Computed values

With rev-vdW-DF2 with spin-orbit coupling, we obtain for monolayer GaSe-type AlSe on a polar monolayer of CuInP2Se6 (√3×√3 on 1×1 cells, rotated by 30°, the polar layer strained to fit, as the polar layer's dipole switches from away from GaSe-type AlSe to toward it) (remark: not checked against measurements) a change in the mean electrostatic potential at GaSe-type AlSe's atoms relative to the polar layer's of 0.258 V.